Simulation summary

crystal & method & remark & reaction energy with each species adsorbed separately [eV] \\
\hline
the reaction Mo(NH2)F6* → Mo(NH2)F5* + F* on Mo/N-terminated β-Mo2N(001) & optB88-vdW//rev-vdW-DF2 & this method puts whole depositions too far uphill & -0.97 \\